Simulation summary

formula	case	theory	remark	activation energy for reaction out of the adsorbed state from the Arrhenius equation at 250 °C [eV]	lg(k/s⁻¹) for the reaction starting from the adsorbed state, 250 °C	log10 of the reverse rate constant in s⁻¹ at 250 °C	lg of the reactive collision probability at the surface at 250 °C
a-SiO2 (4.1 OH/nm²)	reaction O-H* + Hf(NEtMe)4 → O-Hf(NEtMe)3* + HNEtMe (Hf(NEtMe)4 = tetrakis(ethylmethylamido)hafnium) at a full inhibitor layer of (dimethylamino)trimethylsilane (bound by SiMe3(NMe2) + H* → SiC3H9* + C2H7N; 2.8 per nm²), 1.45 nm² cell, gas at 10 Pa	transition-state theory on rev-vdW-DF2//r²SCAN+rVV10	not checked against measurements; an unconfirmed saddle; one patch of a glass that a learned potential made; the slab has a lower form; with estimated vibrations	1.99	-10.4	8.2	-26.0